Simulation summary

Calculations on the Σ57 (774)[1-10] symmetric tilt grain boundary in bcc Nb with LAK + Landauer transport (remark: the same calculation in r2SCAN missed its lab check) yield an area-specific resistance of 0.563 fΩ m², a mean electron reflection probability of 50.9 % and an area-normalized Landauer conductance of 0.9032 ×10¹⁵ S/m².